Relaxed structures from a DFT study of these cases:
- C on Si's site with added H near the interface of SiO2 on 4H-SiC(11-20)
- C on Si's site near the interface of SiO2 on 4H-SiC(11-20)

They can include metastable forms and reference structures, such as a clean host or a free molecule. Learned potentials proposed many of the starting structures, and made any amorphous part.

A periodic cell (C81H5O57Si105, charge -3), relaxed in r2SCAN:
248
Lattice="10.6618 0 0 0 10.0772 0 0.455 0.5969 26.1351" pbc="T T T"
C 8.106 2.11 0.517
Si 2.802 0.148 0.637
C 2.826 2.074 0.592
C 6.399 9.53 0.592
Si 8.113 0.2 0.714
Si 4.572 5.183 0.735
C 4.539 7.062 0.655
C 10.044 7.22 0.738
Si 6.32 7.641 0.679
C 1.082 9.51 0.736
Si 1.029 2.631 0.787
Si 6.327 2.714 0.784
C 0.932 4.526 0.778
C 6.337 4.587 0.826
Si 9.92 5.35 0.801
Si 1.172 7.665 0.895
Si 9.03 2.723 2.147
Si 5.443 0.108 2.151
Si 0.139 0.166 2.217
Si 3.7 2.659 2.201
C 3.683 4.544 2.244
C 7.265 7.103 2.211
Si 9.034 7.769 2.242
C 3.67 9.607 2.189
C 9.012 9.657 2.223
C 0.126 2.046 2.262
C 5.466 2.021 2.262
C 9.031 4.612 2.275
Si 1.909 5.16 2.299
Si 7.252 5.225 2.32
Si 3.738 7.721 2.261
C 1.977 7.029 2.373
Si 2.797 0.158 3.735
C 2.802 2.05 3.749
C 8.143 2.084 3.72
Si 6.363 7.745 3.746
C 6.355 9.623 3.731
Si 8.119 0.191 3.779
Si 1.02 2.671 3.8
Si 6.357 2.675 3.79
C 1.016 4.553 3.824
C 6.353 4.569 3.817
Si 4.578 5.2 3.793
Si 9.909 5.21 3.821
C 4.601 7.091 3.783
C 9.902 7.107 3.781
Si 1.024 7.72 3.838
C 1.022 9.602 3.755
Si 0.134 0.14 5.309
Si 5.478 0.17 5.293
C 0.135 2.044 5.325
C 5.471 2.06 5.321
Si 3.693 2.675 5.302
Si 9.022 2.686 5.3
C 3.693 4.564 5.325
C 9.02 4.575 5.35
Si 1.917 5.2 5.346
Si 7.242 5.21 5.346
C 1.917 7.089 5.348
C 7.24 7.107 5.306
Si 3.691 7.722 5.311
Si 9.021 7.734 5.321
C 3.689 9.611 5.293
C 9.015 9.618 5.302
Si 2.802 0.16 6.847
Si 8.123 0.165 6.835
C 2.801 2.055 6.838
C 8.132 2.061 6.841
C 4.577 7.096 6.842
C 6.349 9.61 6.838
Si 1.022 2.676 6.866
Si 6.356 2.681 6.863
C 1.028 4.567 6.878
C 6.359 4.571 6.88
Si 4.583 5.204 6.863
Si 9.913 5.204 6.891
C 9.904 7.097 6.861
Si 1.019 7.726 6.861
Si 6.353 7.729 6.851
C 1.024 9.61 6.854
C 5.464 2.054 8.4
C 10.79 2.057 8.4
Si 3.687 2.677 8.382
Si 9.014 2.683 8.398
C 3.699 4.567 8.403
C 9.027 4.573 8.44
Si 1.918 5.201 8.412
Si 7.251 5.204 8.417
C 1.914 7.095 8.397
C 7.245 7.096 8.385
Si 3.695 7.723 8.379
Si 9.019 7.722 8.396
C 3.684 9.606 8.385
C 9.013 9.611 8.385
Si 5.459 10.228 8.383
Si 10.795 10.243 8.393
C 2.791 2.049 9.905
C 8.12 2.056 9.921
Si 1.015 2.672 9.946
Si 6.355 2.68 9.947
C 1.029 4.565 9.944
Si 4.583 5.197 9.949
C 4.584 7.089 9.908
C 9.918 7.1 9.933
Si 1.027 7.723 9.93
Si 6.36 7.724 9.913
C 1.014 9.604 9.929
C 6.342 9.612 9.931
Si 2.788 10.232 9.914
Si 8.119 10.253 9.917
C 6.382 4.571 9.964
Si 9.924 5.2 9.996
Si 3.652 2.674 11.444
C 7.283 7.102 11.447
Si 3.689 7.708 11.427
C 8.996 9.64 11.45
C 10.788 2.033 11.477
C 5.436 2.066 11.487
Si 9.029 2.671 11.482
C 3.657 4.559 11.482
Si 1.86 5.202 11.503
Si 7.317 5.197 11.495
C 1.913 7.1 11.464
Si 9.042 7.772 11.453
C 3.671 9.597 11.466
Si 10.782 10.244 11.462
Si 5.435 10.252 11.462
C 9.116 4.535 11.585
C 2.713 2.035 12.914
C 4.646 7.033 12.898
Si 6.382 7.741 12.944
C 8.07 2.028 12.973
Si 6.335 2.679 13.038
C 9.93 4.382 12.972
C 0.913 4.584 13.032
C 6.373 4.565 13.009
Si 4.59 5.158 12.993
H 9.937 6.209 12.977
C 9.944 7.293 13.013
Si 1.071 7.782 13.001
C 1.005 9.642 13.018
C 6.3 9.624 12.996
Si 2.763 10.247 12.995
Si 8.077 10.233 12.986
Si 0.94 2.721 13.053
Si 9.046 2.76 14.336
C 9.119 4.614 14.327
Si 3.544 2.595 14.422
Si 7.337 5.295 14.428
Si 3.848 7.67 14.389
Si 1.926 5.316 14.542
C 2.064 7.201 14.519
C 7.259 7.163 14.493
Si 9.004 7.758 14.533
C 3.715 9.513 14.487
C 8.966 9.601 14.499
Si 10.694 10.22 14.522
C 5.338 2.037 14.565
C 10.743 2.01 14.625
C 3.701 4.501 14.568
Si 5.44 10.219 14.576
H 8.483 10.031 15.381
H 2.859 2.099 15.632
O 4.752 7.239 15.734
O 6.485 4.972 15.804
O 0.957 5.061 15.826
Si 10.011 5.328 15.801
O 9.697 6.941 15.834
O 3.056 9.455 15.827
O 6.179 9.455 15.849
O 8.426 2.353 15.874
O 5.443 2.693 15.889
Si 5.007 4.296 15.943
Si 6.286 7.806 15.947
Si 1.775 8.388 15.939
O 0.549 9.44 15.875
O 0.322 2.392 16.057
Si 9.609 2.832 16.877
O 9.519 4.462 17.103
O 1.667 7.581 17.337
O 4.417 4.647 17.408
O 6.923 7.472 17.422
O 9.546 2.159 18.325
Si 1.737 7.783 18.922
Si 7.165 8.11 18.893
Si 4.579 4.288 18.958
O 8.609 8.863 18.963
O 3.309 8.049 19.214
O 5.869 9.055 19.155
O 3.979 2.838 19.27
O 0.638 8.909 19.333
O 6.141 4.29 19.36
O 3.74 10.449 19.604
O 1.416 6.465 19.822
Si 9.292 2.134 19.903
O 3.783 5.34 19.874
Si 4.413 9.03 19.851
Si 9.843 9.211 19.976
O 7.199 7.067 20.124
Si 3.309 1.755 20.233
O 1.712 1.971 20.249
O 7.75 2.426 20.263
O 9.712 0.674 20.405
O 10.178 3.213 20.718
Si 6.865 3.699 20.683
Si 2.492 5.699 20.771
Si 0.997 2.972 21.302
O 7.743 4.874 21.337
O 1.781 4.385 21.363
O 9.751 8.419 21.373
O 4.586 8.658 21.413
Si 7.178 6.363 21.58
O 3.73 1.785 21.788
O 5.759 3.312 21.77
O 3.026 6.608 22.005
O 5.66 6.374 22.149
Si 4.408 7.376 22.391
Si 5.002 2.22 22.674
O 8.116 7.029 22.705
O 1.014 2.311 22.784
Si 9.005 8.373 22.805
O 5.95 0.959 22.925
O 8.023 9.616 23.074
Si 7.227 0.691 23.897
O 8.113 2.055 23.897
O 4.397 7.887 23.908
O 10.131 8.274 23.959
O 4.526 2.87 24.052
O 10.059 3.788 24.051
Si 0.871 3.139 24.176
O 2.245 4.015 24.327
O 7.604 4.572 24.432
Si 8.659 3.318 24.764
Si 3.646 3.654 25.149
O 6.496 10.492 25.327
Si 3.956 8.34 25.398
Si 10.297 8.971 25.413
O 4.332 5.085 25.528
Si 7.762 5.795 25.528
O 7.432 7.41 25.462
O 0.966 9.936 25.493
O 3.868 9.978 25.474
O 9.14 10.109 25.509
O 0.775 2.452 25.635
H 6.02 2.895 25.74
O 9.375 5.644 25.694
O 2.464 7.729 25.7
H 1.917 5.525 26.049

A periodic cell (C81H5O57Si105, charge -1), relaxed in r2SCAN:
248
Lattice="10.6618 0 0 0 10.0772 0 0.455 0.5969 26.1351" pbc="T T T"
C 8.112 2.12 0.516
Si 2.813 0.16 0.614
C 2.837 2.084 0.577
C 6.427 9.526 0.611
Si 8.128 0.217 0.709
Si 4.582 5.195 0.716
C 4.561 7.084 0.652
C 10.057 7.228 0.732
Si 6.353 7.63 0.659
C 1.093 9.52 0.744
Si 1.032 2.642 0.768
Si 6.34 2.731 0.767
C 0.944 4.538 0.769
C 6.348 4.603 0.81
Si 9.93 5.358 0.781
Si 1.182 7.676 0.882
Si 9.031 2.737 2.137
Si 0.136 0.179 2.219
Si 5.458 0.158 2.161
Si 3.708 2.676 2.184
C 3.696 4.56 2.233
C 7.279 7.116 2.215
Si 3.729 7.72 2.247
Si 9.056 7.779 2.23
C 3.683 9.624 2.187
C 9.023 9.667 2.221
C 5.473 2.046 2.254
C 0.131 2.063 2.256
C 9.038 4.629 2.262
Si 1.922 5.17 2.283
Si 7.26 5.231 2.307
C 1.992 7.041 2.362
Si 2.81 0.176 3.745
C 2.805 2.069 3.733
C 8.144 2.098 3.716
C 6.366 9.625 3.719
Si 8.138 0.205 3.757
Si 1.022 2.69 3.793
Si 6.362 2.692 3.785
C 1.029 4.571 3.807
C 6.362 4.582 3.811
Si 4.59 5.208 3.782
Si 9.921 5.222 3.807
C 4.622 7.108 3.767
C 9.925 7.124 3.774
Si 1.046 7.728 3.819
Si 6.39 7.741 3.765
C 1.037 9.618 3.754
Si 0.142 0.178 5.306
Si 5.474 0.178 5.287
C 0.139 2.069 5.318
C 5.475 2.071 5.314
Si 3.696 2.694 5.294
Si 9.027 2.707 5.299
C 3.702 4.584 5.312
C 9.034 4.592 5.328
Si 1.925 5.212 5.334
Si 7.258 5.217 5.343
C 1.933 7.108 5.337
C 7.264 7.115 5.305
Si 3.71 7.733 5.308
Si 9.035 7.744 5.314
C 3.698 9.623 5.285
C 9.022 9.637 5.293
Si 2.808 0.178 6.837
Si 8.136 0.191 6.842
C 2.806 2.073 6.829
C 8.137 2.083 6.841
C 4.597 7.111 6.835
C 9.925 7.12 6.84
Si 6.371 7.737 6.847
C 1.03 9.625 6.841
C 6.361 9.627 6.827
Si 1.026 2.699 6.864
Si 6.362 2.701 6.863
C 1.039 4.586 6.856
C 6.372 4.589 6.873
Si 4.599 5.215 6.859
Si 9.922 5.219 6.878
Si 1.04 7.736 6.866
C 5.472 2.077 8.397
C 10.791 2.072 8.393
Si 3.692 2.698 8.38
Si 9.024 2.723 8.403
C 3.717 4.585 8.387
C 9.049 4.602 8.411
Si 1.935 5.208 8.395
Si 7.279 5.217 8.419
C 1.932 7.11 8.387
C 7.261 7.115 8.378
Si 3.706 7.731 8.376
Si 9.033 7.744 8.379
C 3.694 9.622 8.37
C 9.016 9.637 8.372
Si 5.47 10.258 8.381
Si 10.793 10.262 8.385
C 2.789 2.061 9.895
Si 1.016 2.696 9.938
C 1.055 4.559 9.893
Si 4.601 5.211 9.946
C 4.605 7.108 9.896
C 9.93 7.126 9.888
Si 1.036 7.743 9.924
Si 6.377 7.734 9.919
C 1.016 9.635 9.919
C 6.353 9.629 9.918
Si 2.794 10.253 9.913
Si 8.131 10.269 9.923
C 8.132 2.1 9.951
Si 6.354 2.705 9.957
C 6.399 4.59 9.968
Si 9.979 5.245 10.012
Si 3.646 2.702 11.432
C 3.668 4.577 11.446
C 1.949 7.121 11.433
Si 3.707 7.72 11.422
Si 9.066 7.723 11.432
C 9.006 9.613 11.442
C 5.428 2.072 11.483
C 10.761 2.078 11.499
Si 9.017 2.737 11.517
Si 1.837 5.237 11.454
Si 7.31 5.215 11.531
C 7.283 7.111 11.45
C 3.675 9.614 11.451
Si 5.436 10.258 11.456
Si 10.773 10.262 11.466
C 9.136 4.641 11.557
C 10.328 5.456 12.326
C 2.678 2.055 12.899
C 10.011 6.908 12.881
C 4.632 7.033 12.901
C 8.061 2.012 13.025
Si 6.308 2.683 13.044
C 6.339 4.564 13.048
C 0.933 4.673 12.979
Si 4.554 5.154 12.991
Si 1.07 7.725 12.972
Si 6.37 7.723 12.959
C 0.983 9.603 12.995
C 6.288 9.617 12.99
Si 2.737 10.242 12.977
Si 8.074 10.19 12.976
Si 0.942 2.764 13.055
H 9.269 4.838 13.724
Si 3.51 2.593 14.419
Si 9.042 7.535 14.448
Si 3.826 7.676 14.392
C 9.006 9.423 14.392
Si 8.897 2.646 14.525
Si 1.873 5.322 14.547
C 7.24 7.118 14.505
C 2.039 7.201 14.527
C 3.691 9.522 14.47
Si 10.671 10.179 14.493
C 5.305 2.042 14.557
C 10.666 2.004 14.585
C 3.629 4.497 14.56
Si 7.177 5.261 14.576
Si 5.422 10.221 14.575
C 8.854 4.49 14.674
H 8.503 9.715 15.324
H 2.832 2.072 15.621
O 4.731 7.289 15.737
O 0.9 5.015 15.814
O 9.678 6.85 15.848
O 3.021 9.479 15.797
O 6.188 9.468 15.828
O 5.418 2.721 15.862
O 6.269 5.067 15.925
Si 1.748 8.401 15.946
O 0.524 9.458 15.871
O 0.334 2.378 15.995
Si 4.852 4.291 15.988
Si 9.955 5.232 15.959
Si 6.281 7.818 15.96
O 8.453 2.183 16.065
Si 9.705 2.718 16.982
O 9.617 4.336 17.296
O 1.637 7.612 17.35
O 4.21 4.568 17.441
O 6.909 7.505 17.438
O 9.766 1.981 18.392
Si 1.709 7.782 18.945
Si 7.129 8.148 18.915
Si 4.499 4.232 18.982
O 8.581 8.884 18.989
O 5.82 9.091 19.147
O 3.3 7.977 19.228
O 4.067 2.721 19.285
O 6.071 4.346 19.333
O 0.615 8.916 19.368
O 3.587 10.372 19.668
O 1.365 6.467 19.839
Si 9.307 2.083 19.93
O 3.667 5.209 19.941
Si 4.372 9.001 19.858
Si 9.815 9.197 20.016
O 7.752 2.466 20.08
O 7.146 7.115 20.156
Si 3.285 1.728 20.258
O 1.712 2.069 20.251
O 9.646 0.637 20.532
Si 6.859 3.703 20.596
O 10.125 3.179 20.786
Si 2.41 5.696 20.818
Si 0.959 2.993 21.34
O 7.725 4.872 21.283
O 9.713 8.358 21.388
O 4.598 8.628 21.415
O 1.645 4.445 21.481
Si 7.15 6.347 21.578
O 5.819 3.231 21.721
O 3.718 1.778 21.813
O 2.997 6.617 22.022
O 5.633 6.324 22.162
Si 4.399 7.351 22.385
Si 5.013 2.212 22.657
O 8.081 6.989 22.738
O 1.019 2.277 22.803
Si 8.976 8.332 22.819
O 5.912 0.926 22.98
O 7.993 9.571 23.128
Si 7.202 0.662 23.919
O 8.09 2.026 23.922
O 4.415 7.882 23.907
O 4.559 2.919 24.025
O 10.055 3.771 24.049
O 10.125 8.266 23.966
Si 0.871 3.126 24.17
O 2.239 4.012 24.337
O 7.605 4.562 24.43
Si 8.655 3.303 24.746
Si 3.656 3.668 25.119
Si 3.972 8.35 25.377
Si 10.307 8.977 25.401
O 6.484 10.475 25.376
O 4.329 5.1 25.526
Si 7.778 5.797 25.502
O 7.459 7.421 25.46
O 0.975 9.954 25.515
O 3.881 9.991 25.472
O 9.157 10.117 25.518
O 0.77 2.45 25.641
H 6.026 2.89 25.737
O 9.389 5.655 25.674
O 2.482 7.745 25.697
H 1.924 5.531 26.034

A periodic cell (C81H5O57Si105, charge -1), relaxed in r2SCAN:
248
Lattice="10.6618 0 0 0 10.0772 0 0.455 0.5969 26.1351" pbc="T T T"
C 8.098 2.116 0.524
Si 2.799 0.156 0.624
C 2.815 2.079 0.586
C 6.412 9.521 0.615
Si 8.114 0.212 0.717
Si 4.565 5.188 0.724
C 4.546 7.078 0.658
C 10.044 7.223 0.74
Si 6.338 7.625 0.664
Si 1.01 2.632 0.766
Si 6.324 2.725 0.773
C 0.926 4.53 0.779
C 6.331 4.597 0.819
Si 9.915 5.353 0.792
C 1.081 9.514 0.758
Si 1.169 7.669 0.89
Si 9.014 2.73 2.145
Si 0.12 0.171 2.228
Si 5.442 0.15 2.166
Si 3.69 2.668 2.19
C 3.679 4.552 2.241
C 7.264 7.108 2.22
Si 9.041 7.771 2.238
C 3.669 9.617 2.195
C 9.008 9.658 2.23
C 5.456 2.039 2.259
C 0.113 2.055 2.259
C 9.021 4.621 2.275
Si 1.905 5.161 2.293
Si 7.243 5.224 2.316
Si 3.713 7.712 2.254
C 1.976 7.032 2.371
C 2.788 2.058 3.741
C 8.128 2.088 3.724
C 6.351 9.616 3.725
Si 2.795 0.166 3.754
Si 8.122 0.194 3.766
Si 1.006 2.678 3.799
Si 6.345 2.682 3.791
C 1.012 4.56 3.82
C 6.345 4.572 3.818
Si 4.573 5.198 3.791
Si 9.905 5.211 3.82
C 4.606 7.098 3.775
C 9.909 7.114 3.784
Si 1.03 7.717 3.828
Si 6.374 7.731 3.77
C 1.022 9.607 3.764
Si 0.127 0.165 5.316
Si 5.459 0.166 5.293
C 0.123 2.056 5.326
C 5.459 2.059 5.318
Si 3.68 2.681 5.301
Si 9.011 2.692 5.306
C 3.684 4.571 5.322
C 9.015 4.579 5.346
Si 1.908 5.199 5.348
C 1.916 7.095 5.348
C 7.247 7.103 5.308
Si 3.694 7.721 5.316
Si 9.018 7.731 5.324
C 3.683 9.61 5.292
C 9.007 9.623 5.303
Si 7.238 5.206 5.352
Si 2.793 0.164 6.845
C 2.791 2.058 6.837
C 8.122 2.065 6.844
C 4.58 7.096 6.842
C 6.345 9.614 6.832
Si 8.121 0.171 6.852
Si 1.013 2.682 6.872
Si 6.345 2.689 6.869
C 1.02 4.57 6.876
C 6.355 4.576 6.878
Si 4.58 5.2 6.869
Si 9.904 5.205 6.893
C 9.907 7.102 6.856
Si 1.022 7.721 6.876
Si 6.355 7.724 6.851
C 1.014 9.61 6.85
C 5.459 2.066 8.4
C 10.781 2.057 8.405
Si 3.681 2.683 8.388
Si 9.007 2.688 8.406
C 3.697 4.569 8.401
C 9.017 4.573 8.433
Si 1.92 5.198 8.415
Si 7.237 5.202 8.441
C 1.913 7.095 8.397
C 7.243 7.1 8.377
Si 3.688 7.717 8.384
Si 9.015 7.722 8.398
C 3.68 9.607 8.377
C 9.005 9.614 8.386
Si 10.782 10.242 8.398
Si 5.455 10.252 8.385
C 2.777 2.045 9.903
C 8.124 2.074 9.945
C 1.028 4.561 9.932
C 4.58 7.091 9.9
C 9.919 7.091 9.914
Si 1.022 7.719 9.934
Si 6.35 7.734 9.909
C 1.005 9.608 9.929
C 6.335 9.623 9.913
Si 2.781 10.232 9.922
Si 8.119 10.24 9.94
Si 1.006 2.675 9.958
Si 6.344 2.705 9.964
C 6.389 4.582 9.986
Si 4.599 5.193 9.958
Si 9.928 5.2 9.98
Si 3.648 2.668 11.445
C 1.92 7.086 11.45
C 7.243 7.139 11.415
Si 3.692 7.695 11.435
C 5.418 2.043 11.474
C 10.77 2.046 11.512
Si 9.02 2.709 11.491
C 3.646 4.549 11.468
Si 1.878 5.198 11.482
Si 9.037 7.671 11.468
C 3.66 9.588 11.459
C 9.006 9.579 11.464
Si 5.424 10.243 11.457
Si 10.77 10.229 11.482
C 9.173 4.61 11.608
Si 7.335 5.25 11.643
C 2.704 2.03 12.925
C 4.633 7.016 12.901
C 8.067 2.025 12.976
Si 6.295 2.651 13.039
C 6.275 4.478 13.002
C 0.911 4.655 13.034
Si 4.565 5.128 13.001
C 9.993 5.182 12.972
H 8.024 5.863 12.962
C 9.955 6.886 12.988
Si 1.046 7.668 13.008
Si 6.368 7.746 12.955
C 0.972 9.562 13.01
C 6.284 9.632 12.994
Si 2.736 10.21 12.995
Si 8.074 10.206 12.986
Si 0.978 2.726 13.065
C 9.207 4.633 14.286
Si 7.353 5.328 14.296
Si 8.994 2.758 14.366
Si 3.844 7.654 14.401
C 8.993 9.495 14.434
Si 3.546 2.585 14.455
C 2.061 7.185 14.534
C 7.228 7.19 14.519
Si 9.01 7.625 14.488
C 3.702 9.499 14.481
Si 10.682 10.18 14.51
C 5.33 2.011 14.577
C 10.703 1.991 14.578
C 3.694 4.487 14.584
Si 1.958 5.311 14.595
Si 5.426 10.208 14.594
H 8.489 9.817 15.354
H 2.837 2.073 15.643
O 6.521 4.971 15.733
O 4.739 7.244 15.748
Si 10.036 5.302 15.829
O 9.714 6.911 15.834
O 3.038 9.46 15.808
O 8.396 2.42 15.875
O 5.442 2.685 15.883
Si 5.061 4.307 15.933
O 0.986 5.04 15.868
O 0.542 9.445 15.877
O 6.161 9.463 15.868
O 0.285 2.402 15.991
Si 6.278 7.81 15.975
Si 1.765 8.385 15.95
Si 9.612 2.833 16.885
O 9.539 4.449 17.132
O 1.663 7.589 17.347
O 4.469 4.657 17.398
O 6.918 7.468 17.442
O 9.556 2.109 18.301
Si 1.743 7.787 18.936
Si 7.175 8.107 18.911
Si 4.599 4.3 18.951
O 8.619 8.861 18.966
O 3.316 8.056 19.217
O 5.883 9.053 19.173
O 3.993 2.85 19.261
O 6.154 4.302 19.379
O 0.644 8.909 19.352
O 3.763 10.456 19.603
O 1.424 6.467 19.831
Si 9.304 2.125 19.888
O 3.795 5.349 19.865
Si 4.423 9.033 19.853
Si 9.847 9.213 19.983
O 7.222 7.07 20.149
Si 3.321 1.764 20.216
O 1.723 1.971 20.229
O 7.765 2.426 20.242
O 9.722 0.676 20.416
O 10.192 3.219 20.681
Si 6.884 3.693 20.686
Si 2.506 5.697 20.768
Si 1.007 2.975 21.274
O 1.797 4.38 21.363
O 7.758 4.862 21.36
O 9.732 8.43 21.386
O 4.59 8.659 21.42
Si 7.196 6.352 21.594
O 3.725 1.801 21.781
O 5.8 3.277 21.788
O 3.041 6.595 22.014
O 5.678 6.373 22.171
Si 4.42 7.371 22.383
Si 4.994 2.213 22.671
O 8.133 7.006 22.737
O 1.005 2.316 22.767
Si 8.998 8.366 22.814
O 5.899 0.928 22.981
O 7.992 9.585 23.131
Si 7.188 0.666 23.922
O 8.074 2.029 23.932
O 4.407 7.89 23.91
O 10.035 3.775 24.047
O 10.14 8.289 23.965
O 4.516 2.88 24.05
Si 0.855 3.136 24.152
O 2.22 4.025 24.335
O 7.588 4.563 24.439
Si 8.641 3.305 24.752
Si 3.629 3.664 25.129
Si 3.959 8.348 25.382
Si 10.301 8.98 25.41
O 6.471 10.469 25.378
O 4.315 5.091 25.533
Si 7.763 5.794 25.512
O 7.444 7.417 25.466
O 0.967 9.955 25.529
O 3.867 9.987 25.482
O 9.147 10.115 25.528
O 0.759 2.452 25.624
H 6.011 2.885 25.741
O 9.373 5.648 25.688
O 2.469 7.742 25.704
H 1.906 5.527 26.045

A periodic cell (C81H5O57Si105, net moment 1 μB), relaxed in r2SCAN:
248
Lattice="10.6618 0 0 0 10.0772 0 0.455 0.5969 26.1351" pbc="T T T"
C 8.113 2.12 0.515
Si 2.813 0.162 0.609
C 2.839 2.085 0.574
C 6.427 9.527 0.608
Si 8.129 0.218 0.704
Si 4.582 5.197 0.711
C 4.561 7.086 0.651
C 10.058 7.228 0.732
Si 6.353 7.631 0.654
C 1.093 9.521 0.742
Si 1.034 2.643 0.763
Si 6.34 2.732 0.762
C 0.944 4.538 0.768
C 6.347 4.604 0.808
Si 9.931 5.359 0.775
Si 1.182 7.677 0.877
Si 9.032 2.738 2.13
Si 0.136 0.181 2.213
Si 5.458 0.159 2.155
Si 3.71 2.677 2.177
C 3.696 4.561 2.232
C 7.279 7.117 2.213
Si 3.729 7.722 2.241
Si 9.056 7.78 2.224
C 3.684 9.626 2.186
C 9.024 9.668 2.22
C 5.474 2.047 2.253
C 0.132 2.065 2.255
C 9.038 4.629 2.261
Si 1.923 5.172 2.277
Si 7.26 5.233 2.301
C 1.992 7.043 2.361
Si 2.811 0.177 3.739
C 2.806 2.07 3.733
C 8.145 2.099 3.716
C 6.367 9.626 3.718
Si 8.138 0.206 3.751
Si 1.024 2.691 3.787
Si 6.363 2.693 3.779
C 1.029 4.572 3.808
C 6.362 4.583 3.809
Si 4.59 5.209 3.775
Si 9.922 5.223 3.799
C 4.622 7.109 3.767
C 9.925 7.125 3.774
Si 1.046 7.73 3.813
Si 6.389 7.742 3.757
C 1.037 9.619 3.754
Si 0.144 0.179 5.299
Si 5.475 0.179 5.28
C 0.14 2.07 5.318
C 5.476 2.072 5.313
Si 3.697 2.695 5.286
Si 9.028 2.705 5.291
C 3.702 4.585 5.312
C 9.032 4.592 5.328
Si 1.927 5.214 5.327
Si 7.256 5.22 5.334
C 1.934 7.11 5.337
C 7.264 7.116 5.304
Si 3.711 7.735 5.3
Si 9.035 7.746 5.306
C 3.699 9.624 5.284
C 9.023 9.638 5.293
Si 2.81 0.179 6.83
Si 8.136 0.188 6.835
C 2.808 2.075 6.829
C 8.137 2.081 6.841
Si 4.596 5.218 6.85
C 4.597 7.112 6.835
C 9.925 7.12 6.842
Si 6.37 7.74 6.839
C 1.031 9.628 6.841
C 6.361 9.629 6.828
Si 1.029 2.698 6.855
Si 6.361 2.7 6.856
C 1.039 4.586 6.858
C 6.37 4.59 6.871
Si 9.925 5.223 6.859
Si 1.041 7.739 6.857
C 5.475 2.079 8.399
C 10.795 2.076 8.395
Si 3.695 2.697 8.373
Si 9.022 2.706 8.394
C 3.718 4.587 8.39
C 9.035 4.591 8.397
Si 1.938 5.216 8.386
Si 7.264 5.222 8.408
C 1.933 7.114 8.386
C 7.261 7.117 8.379
Si 3.709 7.736 8.37
Si 9.033 7.748 8.372
C 3.696 9.625 8.371
C 9.019 9.639 8.376
Si 5.472 10.26 8.376
Si 10.797 10.262 8.379
C 2.79 2.067 9.894
Si 1.017 2.697 9.937
C 1.045 4.582 9.907
Si 4.61 5.216 9.937
Si 9.947 5.231 9.916
C 4.605 7.111 9.897
C 9.934 7.117 9.89
Si 1.042 7.745 9.914
Si 6.377 7.741 9.915
C 1.018 9.633 9.919
C 6.355 9.633 9.919
Si 2.796 10.253 9.909
Si 8.134 10.266 9.924
C 8.138 2.104 9.96
Si 6.355 2.703 9.955
C 6.407 4.592 9.973
Si 3.652 2.688 11.432
Si 1.923 5.228 11.432
C 1.947 7.114 11.432
Si 3.711 7.725 11.422
Si 9.059 7.717 11.43
C 9.012 9.607 11.447
C 5.433 2.072 11.485
C 10.766 2.075 11.497
Si 9.029 2.732 11.521
C 3.688 4.568 11.454
Si 7.309 5.234 11.53
C 7.281 7.119 11.451
C 3.674 9.617 11.453
Si 5.44 10.259 11.457
Si 10.778 10.256 11.463
C 9.177 4.676 11.564
C 10.217 5.402 12.53
C 2.676 2.061 12.9
C 0.908 4.707 12.943
C 10.004 6.905 12.9
C 4.634 7.038 12.904
C 8.068 2.021 13.027
Si 6.311 2.685 13.046
Si 0.94 2.76 13.047
C 6.353 4.568 13.048
Si 4.566 5.16 13.003
Si 1.079 7.721 12.983
Si 6.372 7.731 12.965
C 0.981 9.597 12.994
C 6.291 9.624 12.993
Si 2.737 10.242 12.98
Si 8.077 10.192 12.978
H 9.242 4.829 13.766
Si 3.513 2.593 14.423
Si 3.831 7.686 14.399
C 9.008 9.433 14.399
Si 8.894 2.638 14.547
Si 1.883 5.343 14.547
C 7.241 7.123 14.51
C 2.044 7.21 14.532
Si 9.034 7.552 14.472
C 3.691 9.531 14.474
Si 10.678 10.184 14.496
C 5.308 2.049 14.558
C 10.673 2.017 14.589
C 3.624 4.499 14.555
Si 7.165 5.266 14.594
Si 5.424 10.227 14.581
C 8.825 4.477 14.72
H 8.506 9.728 15.332
H 2.833 2.073 15.623
O 4.732 7.298 15.738
O 0.886 4.994 15.775
O 9.685 6.845 15.847
O 3.026 9.484 15.8
O 6.192 9.474 15.828
O 5.414 2.73 15.86
O 6.244 5.082 15.928
O 0.528 9.463 15.87
O 0.347 2.373 15.995
Si 4.836 4.293 16.004
Si 9.949 5.225 15.98
Si 6.281 7.825 15.976
Si 1.753 8.408 15.964
O 8.469 2.161 16.082
Si 9.724 2.701 17.002
O 9.639 4.323 17.312
O 4.186 4.57 17.445
O 6.919 7.503 17.438
O 1.631 7.606 17.352
O 9.794 1.963 18.403
Si 7.131 8.145 18.925
Si 4.487 4.236 18.992
Si 1.706 7.783 18.956
O 8.584 8.879 18.987
O 5.818 9.083 19.137
O 3.297 7.984 19.219
O 4.035 2.732 19.285
O 6.064 4.337 19.317
O 0.611 8.917 19.366
O 3.601 10.377 19.66
O 1.362 6.466 19.843
Si 9.31 2.076 19.939
O 3.672 5.23 19.943
Si 4.373 9 19.858
Si 9.811 9.192 20.023
O 7.755 2.469 20.052
O 7.145 7.109 20.159
Si 3.276 1.723 20.262
O 1.699 2.046 20.256
O 9.633 0.629 20.543
Si 6.857 3.696 20.582
O 10.122 3.175 20.792
Si 2.408 5.695 20.825
Si 0.958 2.983 21.343
O 7.719 4.865 21.274
O 9.71 8.346 21.388
O 4.599 8.621 21.411
O 1.654 4.432 21.472
Si 7.147 6.338 21.582
O 5.817 3.215 21.702
O 3.711 1.775 21.815
O 2.99 6.617 22.029
O 5.629 6.316 22.162
Si 4.397 7.346 22.385
Si 5.012 2.207 22.652
O 8.078 6.979 22.741
O 1.017 2.271 22.807
Si 8.973 8.323 22.821
O 5.908 0.922 22.98
O 7.99 9.563 23.13
Si 7.2 0.658 23.915
O 8.089 2.021 23.921
O 4.419 7.881 23.906
O 4.565 2.926 24.018
O 10.055 3.771 24.049
O 10.123 8.26 23.966
Si 0.869 3.123 24.171
O 2.237 4.01 24.338
O 7.603 4.56 24.428
Si 8.654 3.3 24.739
Si 3.658 3.669 25.112
Si 3.973 8.351 25.373
Si 10.308 8.977 25.396
O 6.483 10.474 25.375
O 4.329 5.101 25.526
Si 7.778 5.796 25.496
O 7.46 7.422 25.459
O 0.977 9.953 25.514
O 3.882 9.991 25.471
O 9.159 10.116 25.518
O 0.767 2.449 25.643
H 6.023 2.887 25.736
O 9.388 5.654 25.674
O 2.483 7.744 25.697
H 1.925 5.531 26.032
